Simulation summary

## full-Heusler TiMn₂Ge (110) surface in Fm-3m, 6.1 Å film
PBEsol results
remark: doubtful
surface energy: 2.30 J m-2

## Pt5PdTe12 in C2/m
r2SCAN+D3(BJ) results
average DOS within approximately ±0.4 eV of the Fermi level: 0.340 states/eV per atom

## Cr₂MnZnF₈ (100) surface in C2/m, 10.2 Å film
PBEsol+DMFT results
remark: not the ground state
largest paramagnetic-state d-shell local moment at long times: 4.931 μB
maximum instantaneous local moment of a d shell: 4.938 μB

## Sr₆LiMgIn₄ in C2/m
PBEsol results
volume per atom: 32.8 Å³/atom

## SrRh₆Sn₃As in P-6m2
MS0 results
average DOS within approximately ±0.4 eV of the Fermi level: 0.446 states/eV per atom

## BaAg₂ in P6/mmm
HSE06 results
average DOS within approximately ±0.2 eV of the Fermi level: 0.348 states/eV per atom
average electron speed at the Fermi level: 6.705 10⁵ m/s

## BaHg₂ in Imma, Hg-site Au, 1 in 16
HSEsol results
average DOS within approximately ±0.4 eV of the Fermi level: 0.625 states/eV per atom

## Fe4Pt4Ni in I4/mmm, (100) surface, 8.1 Å film
HSE06 results
net spin moment: 1.74 μ_B/atom

## LiCuRuBr₆ in R3
PBEsol+SOC results
net spin moment: 0.22 μ_B/atom

## CaMg₄Sn₃ in P4/mmm, Mg-site Cd, 25% Cd
r2SCAN results
average DOS within approximately ±0.4 eV of the Fermi level: 0.241 states/eV per atom

## c-Zr3N4 in I-43d
GLLB-SC results
computed band gap: 1.91 eV
experiment: band gap = 1.6 eV (cubic Th3P4 type, direct; spectroscopy combined with theory, soft X-ray spectroscopy)

## BaIn₂Ga₂ in I4/mmm
r2SCAN+D3(BJ) results
average DOS within approximately ±0.2 eV of the Fermi level: 0.219 states/eV per atom

## FeNi₇ in P4/mmm, neutral Ni-on-Fe antisite defect, 32-atom cell
r2SCAN results
average DOS within approximately ±0.4 eV of the Fermi level: 1.012 states/eV per atom
DOS spin polarization near EF: -71.87 %
net magnetic moment of the simulation cell (spin only): 29.73 μB
largest single-site spin moment (m_max): 3.153 μB

## BaCa₃Pd in Pm-3m, neutral Pd vacancy, 40-atom cell
r2SCAN results
average DOS within approximately ±0.4 eV of the Fermi level: 0.879 states/eV per atom

## Cs2SeTeS in Cc
r2SCAN results
volume per atom: 41.4 Å³/atom

## HfP₂O₆Cl₂ in P-3m1
GW (G₀W₀@HSE06) results
computed band gap: 8.21 eV

## Co₅NiAgCu in P2
r2SCAN results
average DOS within approximately ±0.4 eV of the Fermi level: 0.835 states/eV per atom
DOS spin polarization near EF: -68.28 %
largest single-site spin moment (m_max): 2.071 μB

## Y₃Co in Pnma
r2SCAN results
average DOS within approximately ±0.4 eV of the Fermi level: 1.069 states/eV per atom

## Hf₃PtAl₃Ge₂ in P-62m
r2SCAN results
ΔEf: -0.70 eV per atom

## Sr₈ZnBi₅ in I-4, neutral Bi vacancy (site 1 of 2), 28-atom cell
HSE03 results
average DOS within approximately ±0.4 eV of the Fermi level: 0.489 states/eV per atom

## La2Pd4Ga3Si in C222, Cd substituting for Ga (4-fold site), 1 in 9
r2SCAN results
average DOS within approximately ±0.4 eV of the Fermi level: 0.537 states/eV per atom

## PtGeS (100) surface in Pca2₁, 11.7 Å film
PBEsol results
valence band maximum below the vacuum level: 4.96 eV

## TaNb in R-3m
RPA@r2SCAN results
mixing energy relative to Nb and Ta in the Fd-3m structure: -10.46 meV per atom

## Ba₂MgB₂S₆ (100) surface in C2/m, 14.9 Å film
HISS+SOC results
computed smallest direct gap: 3.034 eV

## Ti5Ru8Al3 in P2/m, neutral Ru-on-Ti antisite (next to 1 Al, 8 Ru and 5 Ti), 32-atom cell
PBEsol results
average DOS within approximately ±0.4 eV of the Fermi level: 0.525 states/eV per atom

## Ru (ruthenium) in Fm-3m, substitutional Cu, 1 in 27
r2SCAN results
energy of substitution: 0.42 eV

## KICl₂ (potassium dichloroiodate) in P6₃/mmc, (11-20) slab, 12.5 Å film
HSE06 results
computed smallest direct gap: 3.247 eV

## FrK2CrO4 in I-42m
r2SCAN-L results
largest single-site spin moment (m_max): 0.848 μB

## Y₃AlO₆ in R-3, neutral native Y interstitial, 40-atom cell
PBEsol results
net magnetic moment of the simulation cell (spin only): 1 μB
largest single-site spin moment (m_max): 0.073 μB

## NbWV₂S₈ in Pmm2
LDA results
average DOS within approximately ±0.4 eV of the Fermi level: 0.641 states/eV per atom
DOS spin polarization near EF: -0.59 %
largest single-site spin moment (m_max): 0.383 μB

## IrPt in P4/nmm, neutral Ir vacancy, 32-atom cell, Pt-rich
MS-PBEl results
remark: doubtful: it includes the strain energy of another functional's geometry
E_form: 1.48 eV

## BaNb₅O₈ in P4/m, neutral native Nb interstitial, 28-atom cell
v2-sregTM results
average DOS within approximately ±0.4 eV of the Fermi level: 0.263 states/eV per atom